Task: estimate the r2SCAN on HSE06 geometries result for the (N(O)–N(O)) defect complex in anatase TiO2 (charge -1, spin 1/2, about C1 symmetry, nucleus: O with 3 Ti at 1.92 to 2.00 Å, 2.75 Å from the atom with the most spin) (remark: this charge is never the stable one; in a test radical the isotropic part was over 25% off the all-electron value).
Answer: ¹⁷O hyperfine coupling (Axx + Ayy + Azz)/3 -11.1 MHz and ¹⁷O anisotropic hfi parameter (A∥ − a)/2 -6.35 MHz

Task: estimate the hybrid DFT (HSE06) result for the (Ca(Al)–Cu(i)) defect complex in α-Al2O3 (charge -1, spin 1/2, about C3 symmetry, nucleus: O with 4 Al at 1.80 to 2.00 Å, 4.42 Å from the atom with the most spin, mean of 3 alike) (remark: this charge is never the stable one).
Answer: ¹⁷O hyperfine coupling (Axx + Ayy + Azz)/3 -10.5 MHz, ¹⁷O anisotropic hfi parameter (A∥ − a)/2 -0.59 MHz, atomic spin population (Voronoi partitioning) 0.005 electrons, net s-electron spin within the atom's projector augmented-wave sphere 0.001 electrons and p contribution to the site's PAW-sphere spin magnetisation 0.002 electrons

Task: estimate the PBEsol on HSE06 geometries result for the (Si(Hf)–Va(O)) defect complex in hafnon (HfSiO4) (charge +1, spin 1/2, about Cs symmetry, nucleus: O with 1 Si at 1.63 Å and 2 Hf at 2.09 to 2.31 Å, 3.27 Å from the atom with the most spin, mean of 2 alike) (remark: this charge is never the stable one).
Answer: ¹⁷O hyperfine coupling (Axx + Ayy + Azz)/3 -3.35 MHz, ¹⁷O anisotropic hfi parameter (A∥ − a)/2 -1.60 MHz and atomic spin population (Voronoi partitioning) 0.020 electrons

Q: What does PBEsol on HSE06 geometries give for an Au(Hf) center in ZrHfO4 (Pc, monoclinic) (polar orthorhombic phase, Hf and Zr in alternate (001) planes, charge -2, spin 1/2, about C1 symmetry, nucleus: O with 2 Zr at 2.13 to 2.19 Å, 1 Hf at 2.20 Å and 1 Au at 2.22 Å, 2.22 Å from the atom with the most spin)?
A: The ¹⁷O hyperfine coupling (Axx + Ayy + Azz)/3 is -56.5 MHz, the ¹⁷O anisotropic hfi parameter (A∥ − a)/2 is -14.5 MHz, the ¹⁷O quadrupolar coupling constant CQ is -2.40 MHz and the atomic spin population (Voronoi partitioning) is 0.096 electrons.

Q: What does r2SCAN on HSE06 geometries give for the (Al(Y)–N(O)) defect complex in cubic Y2O3 (charge +2, spin 1/2, on the Y site with 6 O at a mean 2.28 Å, about C1 symmetry, nucleus: O with 1 N at 1.39 Å and 3 Y at 2.27 to 2.54 Å, 1.39 Å from the atom with the most spin) (remark: in a test radical the isotropic part was over 25% off the all-electron value)?
A: The ¹⁷O hyperfine coupling (Axx + Ayy + Azz)/3 is -31.1 MHz and the ¹⁷O anisotropic hfi parameter (A∥ − a)/2 is -31.6 MHz.

Task: estimate the PBEsol on HSE06 geometries result for the (Nb(Hf)–N(i)) defect complex in m-HfO2 (charge -1, spin 1/2, about C1 symmetry, nucleus: O with 1 N at 1.43 Å, 1 Nb at 2.00 Å and 3 Hf at 2.44 to 2.86 Å, part of the defect, 2.0 Å from the atom with the most spin) (remark: this charge is never the stable one).
Answer: ¹⁷O hyperfine coupling (Axx + Ayy + Azz)/3 -0.52 MHz, ¹⁷O anisotropic hfi parameter (A∥ − a)/2 1.90 MHz, ¹⁷O quadrupolar coupling constant CQ -11.0 MHz and atomic spin population (Voronoi partitioning) -0.001 electrons

Task: estimate the r2SCAN on HSE06 geometries result for the (Sc(Zr)–H(i)) defect complex in monoclinic ZrO2 (P2_1/c, monoclinic) (charge +1, spin 1/2, about C1 symmetry, nucleus: O with 1 H at 1.85 Å, 2 Zr at 2.07 to 2.20 Å and 1 Sc at 2.11 Å, 2.68 Å from the atom with the most spin) (remark: a lower, rearranged state exists; in a test radical the isotropic part was over 25% off the all-electron value).
Answer: ¹⁷O hyperfine coupling (Axx + Ayy + Azz)/3 -20.1 MHz and ¹⁷O anisotropic hfi parameter (A∥ − a)/2 -16.8 MHz

Q: What does PBEsol on HSE06 geometries give for the (Al(La)–Sr(La)) defect complex in hexagonal La2O3 (P-3m1, trigonal) (charge 0, spin 1/2, about C1 symmetry, nucleus: O with 1 Al at 1.79 Å and 3 La at 2.49 to 3.24 Å, 2.74 Å from the atom with the most spin) (remark: a lower, rearranged state exists)?
A: The ¹⁷O hyperfine coupling (Axx + Ayy + Azz)/3 is -13.5 MHz, the ¹⁷O anisotropic hfi parameter (A∥ − a)/2 is -27.1 MHz, the ¹⁷O quadrupolar coupling constant CQ is 2.59 MHz and the atomic spin population (Voronoi partitioning) is 0.181 electrons.